Calculated properties

Q: What does evGW0@r2SCAN give for Na4SSe [P4/mmm, No. 123]?
A: The calculated band-gap energy is 4.25 eV.

Task: estimate the TASK result for CuTl2PS2 [I-4m2] (on the lattice of CuIn2PS2).
Answer: calculated band-gap energy 0.00 eV

Q: What does mTASK give for AsAuO2 [P21/m, No. 11] (under biaxial strain of -0.8% in the (001) plane)?
A: The calculated band-gap energy is 2.16 eV.

Q: What does HSE06 give for As2B3Sb [I-4m2, No. 119] (sheared by +6.75% between the [001] and [110] axes)?
A: The calculated band-gap energy is 0.91 eV.

Q: What does HSE06 give for Mn2Sb2Sr [P-3m1, No. 164] (under biaxial strain of -2% in the (0001) plane) (remark: not the ground state; doubtful: it relaxed to a cell whose proportions differ from the given one's by over 8%)?
A: The calculated band-gap energy is 0.00 eV.

Q: What does LDA (VWN) give for CoPtW2P4 [P-3m1] (on the lattice of CoNiW2P4)?
A: The calculated band-gap energy is 0.00 eV.

Task: estimate the TASK result for PS2 [P21, No. 4].
Answer: calculated band-gap energy 2.08 eV

Task: estimate the B1WC result for FNa3Te [Pm-3m, No. 221].
Answer: calculated band-gap energy 3.26 eV

Task: estimate the LDA result for Nb4ZnSiC2 [P-6m2].
Answer: calculated band-gap energy 0.00 eV

Task: estimate the HSE06 result for Lu3S8Sc [P1, No. 1].
Answer: calculated band-gap energy 2.72 eV

Q: What does HSE06 give for CsK2BiF6 [R3]?
A: The calculated band-gap energy is 6.29 eV.

Q: What does Hartree-Fock give for As4SSc4Zn [R3m, No. 160]?
A: The calculated band-gap energy is 7.59 eV.